Simulation summary

| Compound | System | Method | Remark | Result |
|---|---|---|---|---|
| Ge(111) with one F on each top Ge atom | etch step (*Ge)3GeF + Cl2(g) → (*Ge)2GeClF + *GeCl (Cl2 breaking the Ge-Ge back bond), surface area of 1.25 nm² per cell | r2SCAN+rVV10 | not checked against measurements; a ligand bridges two atoms, which the equation doesn't show; other bonds change too | reaction energy (from the separated reactants to the product) -1.15 eV |
| dissociation of SiI2N(C(CH3)(NCH3))(CH3)* into Me-amd* and SiI2* on Co/Si-terminated CoSi2(110) | Me-amd: N,N'-dimethylacetamidinate | RPBE//rev-vdW-DF2 | not checked against measurements; an adsorbate has partly split | reaction energy (each species adsorbed separately) -0.34 eV |